1. HfNbN in Cmmm: hybrid DFT (HSE06) electronic density of states near the Fermi level (within about 0.2 eV) 0.416 states/eV per atom
2. Ti2MoPd in P4/mmm: hybrid DFT (HSE06) lowest optical phonon frequency at Γ (imaginary shown as negative) 94.54 cm⁻¹
3. NbWS3Se in P3m1: HSE06+D3(BJ) C33 88.90 GPa, C44 19.84 GPa, Hill-averaged Poisson ratio 0.237
4. CrGa2 in P6/mmm: HISS net spin moment 1.32 μ_B/atom
5. Y4GeO8 in C2/m: DFT (r2SCAN) formation energy from the elements -3.29 eV atom⁻¹
6. CaPb2SnTe4 in P4/mmm: DFT (r2SCAN) hole conductivity effective mass (directional harmonic mean) 0.147 m_0
7. In7P2As5 in R3m: DFT (r2SCAN) atomic volume 27.7 Å³/atom
8. Rb2MgSiS4 in I-42m: BLYP atomic volume 28.1 Å³/atom
9. BaSrZn4 in P6/mmm: SCAN electronic density of states near the Fermi level (within about 0.2 eV) 0.743 states/eV per atom
10. NaLuPoTe in P3m1, 3 + 3 superlattice: hybrid DFT (HSE06) calculated band gap 1.50 eV
11. ZrSn2Ga in I4/mmm: DFT (r2SCAN) atomic volume 21.6 Å³/atom
12. Ba3Hf2ZrO9 in P-3m1: r²SCAN+rVV10 CBM effective mass 0.50 m_0